Computed values

ωB97X-D3(BJ) predicts that the prereaction complex for gas-phase formation of Rh(OH)3F3 and HF from Rh(OH)2F4 and H2O by protonolysis (quartet) has a rhodium–fluorine distance for the bond that the reaction cleaves of 1.90 Å, a Rh-F Mayer bond order (bond broken by the reaction) of 0.68, a hydrogen–oxygen distance for the bond that the reaction cleaves of 0.99 Å, a H-O Mayer bond order (bond broken by the reaction) of 0.91, a Rh–O distance (bond formed in the reaction) of 3.27 Å and a Mayer bond index of the Rh-O bond that the reaction creates of 0.03.